DFT results

With HISS, we obtain for a near-interface Si dangling-bond defect (two Ge neighbors, one Si neighbor) in HfO2/SiO2/strained Si0.75Ge0.25(001) (lattice-matched in plane to Si) (0.6 Å into the Si0.75Ge0.25 from interface 4, the lower (001) face of Si0.75Ge0.25 against SiO2, total charge -1, reaction: Si-H → H in one of that atom's back bonds) (remark: one path at one site in one model; the bonds that change differ from those named; the same calculation in HSE06 missed its lab check) an energy of the final state relative to the neutral passivated site alone and an electron at the conduction edge of Si0.75Ge0.25 of 1.81 eV.